First-principles data

crystal & space group & case & theory & remark & ω_max(Γ) [cm⁻¹] \\
\hline
ordered Sn0.5Ge0.5 & P-3m1, trigonal & at 4 GPa & GFN1-xTB (tight binding) & without LO-TO splitting & 245 \\